## InGa2BAs4 in P-4m2
MS1 results
electron band mass: 0.06 m_e

## In2TiF6 in P-3m1
TM results
remark: doubtful
electron band mass: 4.47 m_e

## Mo2O2ICl7 in P1, at 0.5 GPa
HSE results
electron band mass: 1.43 m_e

## AlIn3ScN5 in R3m
r²SCAN results
electron band mass: 0.16 m_e

## Mg2SrO3 in Immm
AM05 results
electron band mass: 0.38 m_e

## 3R-Lu2CCl2, at 3 GPa
PBEsol+D3(BJ) results
electron band mass: 0.40 m_e

## SnHf2SSe5 in P3m1, (0001) in-plane biaxial strain of +1%
DFT-LDA results
electron band mass: 0.42 m_e

## Al4InP2As3 in Imm2, constrained to the InGa4P2As3 lattice
SCAN results
electron band mass: 0.34 m_e

## Sn2S3Se in P3m1, (0001) in-plane biaxial strain of +2%
r2SCAN+rVV10 results
electron band mass: 0.38 m_e

## Pb4Sr2O4BrCl3 in P1, (001) in-plane biaxial strain of -3%
r2SCAN+rVV10 results
electron band mass: 0.61 m_e

## C6H8Br2N2Ni in P2/c, constrained to the C6H8Cl2N2Ni lattice
SOGGA results
electron band mass: 1.74 m_e

## BiLaSrBaO6 in Cm, constrained to the BaSrLaTaO6 lattice
GGA-PBEsol results
electron band mass: 0.46 m_e

## fcc Ar in Fm-3m, at 1.5 GPa
HSE06+D3 results
electron band mass: 0.53 m_e
measured: Ar (solid, Fm-3m) at ambient pressure: electron mass 0.5 m_e (from Wannier series of Xe impurity, impurity exciton spectra)

## SnBi4S7 in Cm
GGA-PBEsol results
electron band mass: 0.24 m_e

## C2Cl2FNS in P212121, (001) in-plane biaxial strain of +2.4%
HSE06+D3 results
electron band mass: 2.97 m_e

## KSbBr4 in C2/m
rev-vdW-DF2 results
remark: doubtful
electron band mass: 0.70 m_e

## CdBr2 in I-42d
GAM results
electron band mass: 0.37 m_e

## Cd2Hg2ZnTe5 in I-4m2
AM05 results
remark: doubtful: the gap is so narrow that the bands may be inverted
electron band mass: 0.02 m_e

## Zn3Cd2STe4 in R3m
r²SCAN results
electron band mass: 0.13 m_e

## In2MgSe2Te2 in C2, -3.6% biaxial (001) strain at constant perpendicular cell length
HSE results
electron band mass: 0.18 m_e

## GaMgSiN3 in Cc, (001) in-plane biaxial strain of +2%
r²SCAN results
electron band mass: 0.31 m_e

## P4SO6 in P21/c, at 1 GPa
rVV10 results
electron band mass: 1.39 m_e

## Zn2Ba4PNAs2 in Pm, (001) in-plane biaxial strain of -0.5%
BLYP+D3(BJ) results
electron band mass: 0.33 m_e

## Kr in Im-3m
HSE06+D3 results
electron band mass: 0.53 m_e
measured: Kr (solid, Fm-3m): electron mass 0.5 m_e (from Wannier series of methyl iodide impurity, impurity absorption spectra)